{"formula": "RuCo2PtAl4", "sg": "Cmmm", "case": "neutral Co-on-Pt antisite, under -1.5% of biaxial strain in the (001) plane ({100} on the underlying tetragonal axes), 32-atom cell", "xc": "LDA", "density of states within about 0.4 eV of the Fermi energy [states/eV per atom]": 0.386}
{"formula": "Mo₂Zr", "sg": "I4₁/amd, no. 141", "case": "at a (001) biaxial strain of -0.8%", "xc": "LDA", "density of states within about 0.4 eV of the Fermi energy [states/eV per atom]": 0.631}